Calculated properties

According to r2SCAN with independent particles and HSE06's gap, where absorption reaches 1 per μm, trigonal ZnAgYP2 in No. 156 (gap: HSE06, wavelength: 589, thickness: 500) (remark: by direct transitions alone, 0.42 eV above the indirect gap) has an optical absorption edge taken at α = 1 μm⁻¹ of 1.52 eV.